Compound	Space group	System	Method	Remark	Result
body-centered cubic Nb	-	Rh_Nb	r2SCAN meta-GGA	the same calculation in PBEsol missed its lab check	isotropic elastic dipole (positive for lattice expansion) -6.1 eV
wurtzite ZnO	#186	Li_Zn–Na_Zn center, in its lowest form at each charge	HSE06 hybrid DFT	the pair may not be bound; not checked against measurements	isotropic elastic dipole in charge state -2 with the Fermi level at the VBM (positive for lattice expansion) 2.1 eV